DFT results

zinc-blende Ge0.5Si0.5, point defect C_{i}, modeled as ordered, net defect charge +1 e, total spin 1/2
functional: DFT-PBEsol
remark: from a small supercell, whose images affect the defect strongly
interatomic separation r(C-Si) for the 2 Si atoms closest to C: 1.83 Å
longitudinal force constant ΦL(C–Si) for the 2 Si atoms nearest to C: 14.5 eV/Å²
distance between C and its nearest Ge neighbour: 1.89 Å
radial force constant of the shortest C–Ge pair: 14.9 eV/Å²